Calculated properties

[r²SCAN on HSE06 geometries] α-quartz SiO2 (space group P3221), Ge on Si's site next to Ge on Si's site, charge -1, spin 1/2, about C1 symmetry, nucleus: O with 1 Si at 1.60 Å and 1 Ge at 1.75 Å, 3.31 Å from the atom with the most spin (remark: this charge is never the stable one; in a test radical the isotropic part was over 25% off the all-electron value): isotropic ¹⁷O HFCC = -45.8 MHz, anisotropic ¹⁷O hyperfine coupling constant b (A∥ = a + 2b) = -2.25 MHz
[DD-PBE0 on HSE06 geometries] baddeleyite-type HfO2, interstitial iron atom (Fe_i), charge +2, spin 2, about Ci symmetry, nucleus: O with 4 Hf at 2.17 to 2.24 Å, 3.09 Å from the atom with the most spin, mean of 2 alike: isotropic ¹⁷O HFCC = -0.14 MHz, anisotropic ¹⁷O hyperfine coupling constant b (A∥ = a + 2b) = -0.48 MHz, ¹⁷O quadrupolar coupling constant C_Q = -0.69 MHz, Voronoi spin population of the atom = 0.002 electrons